ZnSiSbAs in I2_12_12_1, SL with (m, n) = (1, 1) by PET-OMat-S (machine-learned potential) => volume 25.2 Å3/atom